Simulation summary

Task: estimate the PBEsol result for diffusion of the interstitial B along the (114)[1-10] symmetric tilt grain boundary in C11b MoSi2 (remark: not checked against measurements).
Answer: activation energy for migration along [22-1] 1.90 eV

Q: What does optB86b-vdW on r²SCAN geometries give for Ru migration by the vacancy mechanism in TiAl3 in I4/mmm (starting from Ru on Al's site and a vacancy of Al, whose lowest pair has Ru moved to Ti's site) (remark: not checked against measurements; an upper bound; activation energies built on it missed their lab check)?
A: The barrier to migration parallel to the (001) plane is 1.48 eV, the upper bound on the migration barrier for three-dimensional diffusion is 2.06 eV and the highest saddle-point energy for solute jumps, relative to the most stable solute–vacancy pair is 1.43 eV.

Q: What does PBEsol on r²SCAN geometries give for Ta_i diffusion in Mo1 N1 in Pnma (b < c < a) (remark: not checked against measurements; the perfect host can distort, which makes this less sure)?
A: The Em along [100] is 2.19 eV, the Em (3D) is 2.72 eV, the solution energy at the highest saddle point, relative to bulk Ta is 9.41 eV, the energy cost of the true interstitial over the most stable form, where it replaces a host atom on its site is 1.79 eV and the Em for the direct interstitial mechanism, solute never residing on a host site is 3.83 eV.

Task: estimate the PBEsol on r²SCAN geometries result for silver diffusion via vacancies in Al1 C1 Ta2 in P6_3/mmc (Al-site substitutional–vacancy pair, vacancy also on the Al site) (remark: not checked against measurements; activation energies built on it missed their lab check).
Answer: barrier to migration parallel to the (001) plane 0.69 eV and highest saddle-point energy for solute jumps, relative to the most stable solute–vacancy pair 0.62 eV

Task: estimate the RPBE result for diffusion of the pair of substitutional P and a vacancy on Al sites along the Σ3 (112)[1-10] symmetric tilt grain boundary in L12 Al3Sc (remark: not checked against measurements).
Answer: activation energy for migration along [1-10] 1.26 eV, activation energy for migration along [11-1] 1.48 eV, minimum migration barrier over directions, relative to the bulk value 0.18 eV and migration barrier in the easiest direction minus the bulk's, plus the segregation energy -1.11 eV

Task: estimate the r2SCAN result for As_i diffusion in N2 O1 Si2 in Cmc2_1 (path: the lowest for long-range travel along one line, charge +1) (remark: a change of spin could lower the barrier; not checked against measurements).
Answer: Em 0.57 eV

Q: What does PBEsol on r²SCAN geometries give for bismuth diffusion via vacancies in Au in Fm-3m (Au-site substitutional–vacancy pair, vacancy also on the Au site) (remark: not checked against measurements)?
A: The Em (3D) is 0.64 eV, the highest saddle-point energy for solute jumps, relative to the most stable solute–vacancy pair is 0.47 eV and the vacancy–solute binding energy, positive for attraction is 0.26 eV.

Task: estimate the optB86b-vdW on r²SCAN geometries result for lithium diffusion via vacancies in C1 Mo2 in Pbcn (replacing molybdenum, paired with a molybdenum vacancy, with a < c < b) (remark: not checked against measurements; activation energies built on it missed their lab check).
Answer: Em along [100] 2.91 eV, upper bound on Em for in-plane migration in (010) 3.03 eV, upper bound on the migration barrier for three-dimensional diffusion 3.03 eV and highest saddle-point energy for solute jumps, relative to the most stable solute–vacancy pair 1.35 eV

Q: What does r2SCAN give for tin diffusion via vacancies in Si1 Ti1 in Pnma (Si-site substitution plus Si vacancy, b < c < a cell convention) (remark: not checked against measurements; activation energies built on it missed their lab check)?
A: The Em along [100] is 3.67 eV, the upper bound on the migration barrier for three-dimensional diffusion is 3.89 eV and the highest saddle-point energy for solute jumps, relative to the most stable solute–vacancy pair is 2.96 eV.

Task: estimate the PBEsol result for diffusion of the Co self-interstitial along the coincidence interface of Si-terminated CoSi2(111) with N-terminated WC-type TaN(0001) (7:12 coincidence cell, rotation angle 10.9°, TaN strained by -2.2% and -2.2%) (remark: the same calculation in r2SCAN missed its lab check; an idealized interface; not relaxed in its magnetic state; a lower structure may exist; the clean interface may be only metastable).
Answer: activation energy for migration along [-101] 1.80 eV, activation energy for migration along [1-21] 1.80 eV, minimum migration barrier over directions, relative to the bulk value -0.78 eV and migration barrier in the easiest direction minus the bulk's, plus the segregation energy -0.90 eV

Task: estimate the PBEsol result for Co migration by the interstitial mechanism in MgO in Fm-3m (path: the lowest for long-range travel, charge +1) (remark: not checked against measurements).
Answer: Em 0.32 eV

Task: estimate the optB86b-vdW on r²SCAN geometries result for gallium diffusion via vacancies in N1 Nb1 in P-6m2 (Nb-site substitutional–vacancy pair, vacancy also on the Nb site) (remark: not checked against measurements; activation energies built on it missed their lab check).
Answer: barrier to migration parallel to the (001) plane 2.67 eV, upper bound on the migration barrier for three-dimensional diffusion 3.39 eV and highest saddle-point energy for solute jumps, relative to the most stable solute–vacancy pair 0.49 eV